Q: What does r2SCAN+D3(BJ) give for a two-dimensional structure of HfS<sub>2</sub> [R-3m, #166] (2-layer-thick film)?
A: The cleaving energy is 0.32 J/m2.

Task: estimate the rev-vdW-DF2 result for a sheet of InBr3 [C2/m] (2 layers).
Answer: cleaving energy 0.19 J/m2

Q: What does r2SCAN+D3(BJ)-ATM give for a two-dimensional structure of HfPt<sub>2</sub>S<sub>6</sub> [R-3, #148] (3-layer-thick film)?
A: The cleaving energy is 0.27 J/m2.

Task: estimate the rVV10 result for a two-dimensional structure of ZrBrCl [R3m, #160] (1-layer-thick film).
Answer: cleaving energy 0.34 J/m2

Task: estimate the rVV10 result for a two-dimensional structure of RhPoAt [C2/m, #12] (2-layer-thick film).
Answer: cleaving energy 0.49 J/m2

Task: estimate the rVV10 result for a sheet of Hf2SnSSe5 [Cm] (2 layers).
Answer: cleaving energy 0.39 J/m2

Q: What does r2SCAN+D3(BJ) give for a two-dimensional structure of SnSSe [P6<sub>3</sub>mc, #186] (2-layer-thick film)?
A: The cleaving energy is 0.30 J/m2.

Q: What does rVV10 give for a two-dimensional structure of ordered Hf<sub>0.25</sub>Zr<sub>0.5</sub>Ti<sub>0.25</sub>S<sub>2</sub> [Pm, #6] (2-layer-thick film)?
A: The cleaving energy is 0.41 J/m2.